Mo(CO)6 adsorbed on (0001) surface of β-Si₃N₄ bearing 6.0 chlorine atoms and 6.0 NH groups per square nanometer (1.50 nm² cell) was studied in ωB97M-V//r²SCAN+rVV10 (remark: not checked against measurements), where its E_ads of the molecule (negative = bound) equals -0.43 eV.

Within HSE06-D3(BJ)//r²SCAN+rVV10, MoCl5 adsorbed on a full inhibitor layer of trimethoxy(propyl)silane (bound by Si(nPr)(OMe)3 + H* → SiC5H13O2* + CH4O; 2.8 per nm²) on amorphous SiO2 with 4.1 OH per nm² (1.45 nm² cell) (remark: not checked against measurements; one patch of a glass that a learned potential made; the slab has a lower form) is found to have an E_ads of the molecule (negative = bound) of -0.62 eV.

H2 adsorbed on amorphous Al2O3 with 7.2 OH per nm², carrying the product of O-H* + WCl5 → O-WCl4* + HCl (1.11 nm² cell) was studied in HSE06-D3(BJ)//r²SCAN+rVV10 (remark: not checked against measurements; one patch of a glass that a learned potential made; the precursor's own reaction is doubtful; the slab has a lower form), where its E_ads of the molecule (negative = bound) equals -0.01 eV.

Methoxo(methyl)bis(methylcyclopentadienyl)hafnium adsorbed on bare Cu(111) (1.48 nm² cell) was studied in rev-vdW-DF2//r²SCAN+rVV10 (remark: this method missed its lab check on desorption), where its E_ads of the molecule (negative = bound) equals -0.87 eV.

(cyclopentadienyl)trimethoxohafnium adsorbed on a full inhibitor layer of acetylacetone (enol) (bound by Hacac → C5H7O2* + ½ H2; 2.7 per nm²) on bare W(110) slab (1.48 nm² cell) was studied in r²SCAN+rVV10 (remark: not checked against measurements), where its E_ads of the molecule (negative = bound) equals -0.66 eV.

Tetrakis(ethylmethylamido)hafnium adsorbed on a full inhibitor layer of trimethoxy(propyl)silane (bound by Si(nPr)(OMe)3 + H* → SiC5H13O2* + CH4O; 2.5 per nm²), less one molecule per cell, on a-HfO₂ slab with 6.7 surface OH per nm² (1.19 nm² cell) was studied in ωB97M-V//r²SCAN+rVV10 (remark: not checked against measurements; crowded by its periodic images; one patch of a glass that a learned potential made), where its E_ads of the molecule (negative = bound) equals -1.10 eV.

Within r²SCAN+rVV10, bis(ethylbenzene)molybdenum adsorbed on a full inhibitor layer of 3-hexyne (bound by hexyne → C6H9* + ½ H2; 3.3 per nm²) on bare Mo(110) slab (1.54 nm² cell) (remark: not checked against measurements; a structure isn't fully relaxed) is found to have an E_ads of the molecule (negative = bound) of -0.84 eV.

MoO2Cl2 adsorbed on a full inhibitor layer of bis(dimethylamino)dimethylsilane (bound by SiMe2(NMe2)2 + H* → SiC4H12N* + C2H7N; 2.0 per nm²), less one molecule per cell, on a-TiO₂ slab with 4.1 surface OH per nm² (1.46 nm² cell) was studied in r²SCAN+rVV10 (remark: not checked against measurements; one patch of a glass that a learned potential made), where its E_ads of the molecule (negative = bound) equals -1.07 eV.